First-principles data

Q: What does r2SCAN+D4 give for ordered GeSe0.5S0.5 (P21/m)?
A: The calculated E_P at the smallest direct gap is 0.53 eV.

Q: What does r2SCAN give for β-magnesium molybdate?
A: The calculated E_P at the smallest direct gap is 0.00 eV.